tetragonal Al5 As1 N2 P2 (I-4m2, tetragonal)
functional: r²SCAN
lowest optical phonon frequency at Γ (imaginary shown as negative): 87.66 1/cm
ε∞ (isotropic average): 7.122
polarization-averaged long-wavelength refractive index: 2.669

monoclinic Al1 As1 B3 N3 (Cm, monoclinic)
functional: MACE-MPA-0 (machine-learned potential)
Debye temperature from elastic constants: 761.2 K

orthorhombic Pb1 Si2 Sn3 (Imm2, orthorhombic), +1.2% biaxial strain in the (100) plane
functional: PBEsol
lowest optical phonon frequency at Γ (imaginary shown as negative): 30.19 1/cm

monoclinic Ca1 Cl1 I1 (C2/m, monoclinic), +3% uniaxial strain along [001]
functional: SevenNet-l3i5+D3(BJ) (machine-learned potential)
cell volume per atom: 34 Å³ per atom

TiNb5W2Al4 (I4mm), +2.4% shear strain between [110] and [001]
functional: r²SCAN
⟨dNN⟩: 2.767 Å
minimum first-shell distance around Ti: 2.770 Å
largest Ti–ligand distance in the first coordination shell: 3.355 Å

tetragonal Mn1 Pt1 (P4/mmm, tetragonal), -1.6% uniaxial strain along [001]
functional: PBEsol
net magnetic moment μ: 0.0 μB/atom

orthorhombic O3 Sr2 Zn1 (Pnma, orthorhombic)
functional: LDA
remark: doubtful: it includes the strain energy of another functional's geometry
formation energy from the elements: -2.8 eV/atom

tetragonal N2 Pb1 Sr1 (I-42d, tetragonal)
functional: PET-OMat-S+D3(BJ) (machine-learned potential)
formation energy from the elements: -0.1 eV/atom